Simulation summary

| Compound | Space group | measured | Functional | Result |
|---|---|---|---|---|
| FeCoP2O7 | P1, #1 | - | r2SCAN+U shifted to the HSE06 gap | long-wavelength refractive index 1.73; ε_inf 2.99; refractive index at 589 nm 1.75; Δn (long-wavelength limit) 0.031; double refraction for 589 nm light 0.035; V_d 55 |
| K2FeO4 | Pnma | - | r2SCAN+U shifted to the HSE06 gap | long-wavelength refractive index 1.90; ε_inf 3.61; refractive index at 589 nm 1.98; Δn (long-wavelength limit) 0.029; double refraction for 589 nm light 0.031; V_d 14 |
| Tutton salt Tl2Mg(SeO4)2·6H2O | - | refractive index 1.6404 (at 589 nm, greatest principal value), size of the birefringence 0.0154 (monoclinic Tutton's salt, single crystal, at 589 nm) | r2SCAN shifted to the HSE06 gap | long-wavelength refractive index 1.68; ε_inf 2.81; refractive index at 589 nm 1.70; Δn (long-wavelength limit) 0.007; double refraction for 589 nm light 0.007; V_d 39 |
| Rb2CoI4 | P21/m | - | r2SCAN+U+rVV10 shifted to the HSE06 gap | long-wavelength refractive index 1.84; ε_inf 3.40; refractive index at 589 nm 1.90; Δn (long-wavelength limit) 0.007; double refraction for 589 nm light 0.013; V_d 19 |
| C15H9BrCrO3 | P-1, #2 | - | r2SCAN+rVV10 shifted to the HSE06 gap | long-wavelength refractive index 1.91; ε_inf 3.65; refractive index at 589 nm 1.98; Δn (long-wavelength limit) 0.208; double refraction for 589 nm light 0.251; V_d 17 |
| BiRbCs | R3m, #160 | - | r2SCAN+rVV10 shifted to the HSE06 gap | long-wavelength refractive index 2.76; ε_inf 7.62; refractive index at 589 nm 2.72; Δn (long-wavelength limit) 0.210; double refraction for 589 nm light 0.075; direct optical absorption onset E_onset at 1 μm⁻¹ 0.65 eV |
| AgCaP | F-43m, #216 | - | r2SCAN shifted to the HSE06 gap | long-wavelength refractive index 2.91; ε_inf 8.44; refractive index at 589 nm 3.20; direct optical absorption onset E_onset at 1 μm⁻¹ 1.39 eV; calculated offset of the absorption onset above the band gap 0.03 eV; direct optical absorption onset E_onset at 10 μm⁻¹ 3.02 eV |
| CoCaKCl5 | C2/c, #15 | - | r2SCAN+U+rVV10 shifted to the HSE06 gap | long-wavelength refractive index 1.64; ε_inf 2.68; refractive index at 589 nm 1.66; Δn (long-wavelength limit) 0.019; double refraction for 589 nm light 0.020; V_d 42 |